MgHgZnTe3 (space group P3m1), (11-20) surface, 9.0 Å film by DFT-r2SCAN => surface energy 0.25 J/m²